BiScKCsTe4 in P2/m by SCAN → mixing enthalpy with respect to P2/m K2ScBiTe4 and P2/m Cs2ScBiTe4 3.015 meV per atom